Within B3PW91, Pb2Hg2ZnTe5 (space group I-4m2) is found to have a calculated smallest direct gap of 1.526 eV.

YAlO$_2$S (space group P4mm, #99) (-1.2% (001) biaxial strain) was studied in PBE0, where its calculated smallest direct gap equals 5.451 eV and its median optical transition energy equals 10.06 eV.